First-principles data

HSE06 run on V_Ga near the HfO2/(0001)-oriented GaN interface, 6.1 Å into the GaN from interface 1 (Ga-face (0001) GaN against HfO2), site bonded to 4 N (remark: one site in one model; not converged with the cell's size; this method missed its lab check) finished: defect transition level (-1/-3) above EV of GaN = 1.72 eV, (-1/-3) charge transition level below the CBM of GaN = 1.49 eV, -1/-3 CTL referenced to the VBM of amorphous HfO2 = 2.84 eV, EC − Et (-1/-3, a-HfO2) = 2.71 eV
HISS run on Si (silicon), complex of substitutional B and interstitial Fe, net magnetization 4 μB (q = +1), 3 μB (q = 0) (remark: this method missed its lab check) finished: donor level (+1/0) above Ev = 0.21 eV, donor level (+1/0) below Ec = 1.21 eV
r²SCAN on HSE06 geometries run on alpha-alumina, complex of Ge substituting for Al and La substituting for Al, charge 0, spin 1/2, about C1 symmetry, nucleus: Ge with 6 O at 1.94 to 2.15 Å, part of the defect and with the most spin (remark: this charge is never the stable one) finished: ⁷³Ge NQCC (eQV_zz/h) = 17.9 MHz, net spin within the atom's Voronoi cell = 0.401 electrons
r2SCAN run on amorphous In-Zn-O with In:Zn = 1:1, Zn atom (bonded to 4 O; 3.58 Å from the defect) at an O vacancy (charge +2; the missing O was bonded to 1 In and 2 Zn; nearest metals Zn at 2.0 Å, In at 2.1 Å, Zn at 2.4 Å, Zn at 3.4 Å and Zn at 3.4 Å) (remark: not checked against measurements; a learned potential made the glass; includes a lasting rearrangement of the glass; without the cell's charged background, about 0.2 eV higher per unit of positive charge; with the core hole its sign may differ) finished: ΔEB(Zn 1s, initial state) with respect to the pristine-film Zn average = 0.08 eV, Zn 1s binding energy shift in the initial-state approximation, relative to the same atom without the defect = -0.02 eV
r²SCAN-D4/SMD//B3LYP-D4 run on the aqueous cleavage of the Si-O bond of Si(OSiH3)F2-OSiH3 (a cluster model of SiO2) by water, no further explicit waters, etchant at 1 mol/L, direct path with no adduct (remark: this method missed its lab check; the change with temperature is unreliable) finished: base-10 logarithm of the per-bond Eyring rate (s⁻¹) in neat water at 80 °C = -5.4, base-10 logarithm of the per-bond Eyring rate (s⁻¹) in neat water at 160 °C = -3.0
r²SCAN ΔSCF run on amorphous Ga-Zn oxide (Ga:Zn = 2:1), O atom (neighbours Ga at 1.88 Å (which has 4 O), Zn at 2.01 Å (4 O), Zn at 2.03 Å (4 O), Zn at 2.03 Å (4 O)), defect-free, quenched sample 4 (remark: not checked against measurements; a learned potential made the glass) finished: O 1s XPS binding energy shift vs. the mean over O atoms in the defect-free film = 0.26 eV
r²SCAN+rVV10 on rev-vdW-DF2 geometries run on bare rutile GeO2(110), ordered monolayer of the carboxylic acid C13H26O2 (R-COOH → RCOO* + H*, R = dodecyl, H* on a surface anion), 3.74 molecules per nm², 2 per cell (remark: not checked against measurements; sensitive to the slab's thickness) finished: average reaction energy per adsorbate (uncoated surface and gas as reference, negative = favourable) = -3.17 eV
r2SCAN run on amorphous In-Ga-Zn oxide (In:Ga:Zn = 1:1:2), O atom (bonded to 3 In and 1 Zn; 3.10 Å from the defect) at an O vacancy (charge 0; the missing O was bonded to 2 In, 1 Ga and 1 Zn; nearest metals Ga at 1.6 Å, In at 1.9 Å, Zn at 2.3 Å, In at 2.7 Å and Ga at 3.0 Å) (remark: not checked against measurements; a learned potential made the glass; includes a lasting rearrangement of the glass; with the core hole its sign may differ) finished: ΔEB(O 1s, initial state) with respect to the pristine-film O average = -0.20 eV, O 1s binding energy shift in the initial-state approximation, relative to the same atom without the defect = 0.03 eV
r²SCAN with HSE06 band edges run on InN (indium nitride), Sc substituting for In (remark: this method missed its lab check) finished: only stable charge state q = 0.00 e
r²SCAN molecular dynamics run on O/Al(111) at a coverage of 1.2 atoms/nm², recoil ejection of Al from the surface, out-of-plane outward kick to Al, recoil energy 5.224 eV, surface bonds 9 Al-Al and 1 Al-O, 0.76 Å below the highest atom, 0.83 nm² cell, T 0 K, one MD run finished: out-of-plane kinetic energy of the aluminum atom at 8.76 fs = 4.84 eV, out-of-plane kinetic energy of the aluminum atom at 18.08 fs = 4.40 eV, out-of-plane kinetic energy of the aluminum atom at 26.19 fs = 4.00 eV, out-of-plane kinetic energy of the aluminum atom at 36.62 fs = 3.33 eV, out-of-plane kinetic energy of the aluminum atom at 48.27 fs = 2.55 eV, out-of-plane kinetic energy of the aluminum atom at 59.4 fs = 1.90 eV
r2SCAN run on luzonite Ga3AlAs4 [P-43m], Br on As's site, an ordered alloy finished: Bader charge on Br for defect charge state q = +2 = -0.68 e, Bader charge on Br for defect charge state q = 0 = -0.72 e
r²SCAN+rVV10//rev-vdW-DF2 run on the reaction Mo(NH3)Br* → Mo(HBr)(NH2)* on Mo/N-terminated β-Mo2N(001) (remark: this method puts whole depositions too far uphill) finished: reaction energy E_rxn, non-interacting separate adsorbates = 1.76 eV